Computed values

Au$_{4}$InSn$_{2}$Sb (I4/mmm, No. 139) | r2SCAN+rVV10 | volume: 22.6 Å³/atom
Cu$_{2}$CoS$_{3}$ (Pmmn, No. 59), [001] axis strained uniaxially by -0.5% | PBEsol | volume: 17.5 Å³/atom
HfTe (I41md) | LDA | volume: 22.4 Å³/atom
ScAg$_{2}$O$_{4}$ (I4$_{1}$/a, No. 88), [001] axis strained uniaxially by -1.5% | PET-MAD-S 1.6 (machine-learned potential) | volume: 11.4 Å³/atom